According to HSE06 on r2SCAN geometries, an In atom (bonded to 5 O and 1 H; to 5 O without the defect; 1.98 Å from the defect) at interstitial H (charge -1; as H on metal; nearest metals Zn at 1.7 Å, In at 2.0 Å, Zn at 2.1 Å, Ga at 2.7 Å and Ga at 3.4 Å) in a-InGaZnO4 (cooling rate 270 K/ps) (remark: such values missed their lab check, which had only other elements; a learned potential made the glass; usually not the lowest form at this charge) has a nuclear quadrupole interaction constant C_Q(¹¹⁵In) of -119 MHz.